Simulation summary

formula, space group, case, method, remark, result
InAl2P3, #9, antisite phosphorus on the indium sublattice, r2SCAN with HSE06 band edges, further charges may be stable, "no-phonon line energy for electron trapping by the defect in charge state +2 1.29 eV; relaxation energy E_rel (electron capture, initial charge +2) 0.36 eV; mean phonon energy of the q → q − 1 electron-capture transition with q = +2 36 meV; lower bound on the Huang–Rhys factor S for electron capture in charge state +2 10.0; classical ΔEb for nonradiative electron capture at charge +2 0.60 eV; emission peak energy for radiative electron capture in charge state +2 0.93 eV"
LiNbO3-type MgSnO3, -, magnesium-site lithium, r2SCAN with HSE06 band edges, further charges may be stable, "no-phonon line energy for electron trapping by the defect in charge state 0 2.72 eV; relaxation energy E_rel (electron capture, initial charge 0) 1.13 eV; mean phonon energy of the q → q − 1 electron-capture transition with q = 0 54 meV; lower bound on the Huang–Rhys factor S for electron capture in charge state 0 20.8; classical ΔEb for nonradiative electron capture at charge 0 0.56 eV; emission peak energy for radiative electron capture in charge state 0 1.59 eV"